Simulation summary

reaction of BBr3 with PH3 to form BBr2PH2 and HBr in the gas phase by ωB97X-D3(BJ) => B-P distance (new bond in the first product) 1.89 Å, B-P Mayer bond order (new bond in the first product) 1.23, Hirshfeld charge on the B in the first product 0.05 e, H-Br distance (new bond in the second product) 1.42 Å, H-Br Mayer bond order (new bond in the second product) 0.99